formula	space group	system	method	remark	H2S dissociation barrier starting from the gas-phase molecule at the DFT level used [eV]
cubic TlIn7P8 (thallium indium phosphide)	F-43m, no. 216	(110) surface plane	r2SCAN+rVV10	on the InP side of (110), with the saddle 0.68 eV below the gas	0.00